{"compound": "clean C54-TiSi2(001)", "system": "surface Ti atom (bonded to 8 Si, and to O of the adsorbate; level with the adsorbate-free surface's top heavy atom) beside intact adsorbed iPrOH, adsorbate coverage of 0.64 per nm²", "method": "r2SCAN ΔSCF on r2SCAN+rVV10 geometries", "remark": "its lab check passed, but had no case like this; the thin slab distorts; the surface is metastable, as it has a lower form", "Ti 2p3/2 CLS relative to the substrate component [eV]": 0.72, "initial-state contribution to the Ti 2p3/2 core-level shift relative to the substrate peak [eV]": 1.07, "final-state contribution to the Ti 2p3/2 core-level shift relative to the substrate peak [eV]": -0.35}
{"compound": "TiN(100) (clean surface)", "system": "surface Ti atom (bonded to 5 N, and to N of the adsorbate; 0.1 Å below the adsorbate-free surface's top heavy atom; one of 2 alike) beside the adsorbed product of the step Hf(NMe2)4 → Hf(NMe2)3* + NMe2*, adsorbate coverage of 0.86 per nm²", "method": "PBEsol ΔSCF on r2SCAN+rVV10 geometries", "remark": "its lab check passed, but had no case like this; the program warned about the relaxation's electronic state; the product may have lower forms", "Ti 2p3/2 CLS relative to the substrate component [eV]": -0.07}